First-principles data

| formula | space group | system | method | mean atomic volume [A^3/atom] |
|---|---|---|---|---|
| Ga4 Nb1 Zr1 | Cmcm | - | r²SCAN | 16.9 |
| B1 C19 N4 | Cm | - | r2SCAN+U+rVV10 | 8.8 |
| SbSeCl | P-3 | no spin | r2SCAN+D4 | 28.9 |
| Ti2Mo4Ga | Pnma | no spin | r²SCAN | 15.5 |
| Si15O8N14 | Pc | - | r²SCAN | 11.8 |
| Al2 Bi1 Sb1 | R3m | - | r2SCAN+rVV10 | 30.5 |
| LaCdON | R-3m | - | r²SCAN | 16.3 |
| Co2 Sc1 Si2 | I4/mmm | - | r²SCAN | 13.4 |